{"compound": "beta-GaO(OH)", "system": "(010) slab", "method": "r2SCAN+rVV10", "ionization potential [eV]": 5.5}
{"compound": "ZnInGaO4", "space_group": "C2/m", "method": "DFT-r2SCAN", "volume [Å³ per atom]": 12}
{"compound": "Zn15PtO16", "space_group": "Cm", "method": "DFT-PBEsol", "largest atomic moment [μB]": 0.63, "magnetisation [T]": 0.00, "lead of parallel spins over the best other order [meV per magnetic atom]": -21}
{"compound": "R-phase Mg23Al30", "method": "DFT-r2SCAN", "shear modulus [GPa]": 21, "Young's modulus [GPa]": 56}
{"compound": "BaGa2SiSe6", "space_group": "P1", "method": "DFT-r2SCAN", "density [g/cm³]": 4.80, "energy above competing phases [meV/atom]": 1, "cohesive energy [eV/atom]": 3.81, "expt.": "BaGa2SiSe6 (trigonal, R3): density 4.984 g/cm³ (X-ray density)"}
{"compound": "Ba5(BO3)3Cl", "space_group": "C2221", "method": "DFT-r2SCAN", "bulk modulus [GPa]": 68}
{"compound": "CdIn4Sb4S", "space_group": "Cm", "method": "r2SCAN+rVV10", "formation energy [eV per atom]": -0.3}
{"compound": "YFe2Co2B", "space_group": "Cmmm", "method": "DFT-r2SCAN", "largest atomic moment [μB]": 2.45, "magnetisation [T]": 0.00, "size of the spin polarisation at Fermi level [%]": 0.00, "lead of parallel spins over the best other order [meV per magnetic atom]": -8, "expt.": "YFe2Co2B (P6/mmm): ordered moment 2 μB (for Fe, 300 K, 2c site, neutron diffraction), saturation moment per atom 0.917 μB"}